When a (110)-oriented surface of Y3Cu2Al [P4/mmm] (4.9 Å slab) is calculated with DFT (r2SCAN), the WF is 3.21 eV.
We ran DFT-PBEsol on Ta3W3Mo2 [Immm] and found that its ΔE_f is -0.12 eV per atom.
When ZrSn4S2Se8 [P3m1] is calculated with r2SCAN+D3(BJ), the a is 3.788 Å and the c-axis length is 30.81 Å.
We ran r2SCAN+D4 on a sheet of B2S2O9 [C2] (thickness of 2 layers) and found that its conduction band minimum below the vacuum level is 2.03 eV.
We ran hybrid DFT (HSE06) on a (001)-oriented surface of NaCl-type GaTe (14.5 Å slab) and found that its electronic density of states near the Fermi level (within about 0.2 eV) is 0.330 states/eV per atom.
We ran DFT (r2SCAN) on a neutral In-site vacancy (site 1 of 2) in Ti12AgIn3 [P4/mmm] (vs. pure elements, 32 atoms/cell) and found that its formation energy E_f is 3.80 eV.
We ran DFT-PBEsol on a (10-10)-oriented surface of IrCu3 [P63/mmc] (4.5 Å slab) and found that its WF is 5.05 eV.
When In3GaP2Sb2 [Pm] is calculated with hybrid DFT (HSE06), the electronic density of states near the Fermi level (within about 0.4 eV) is 0.049 states/eV per atom.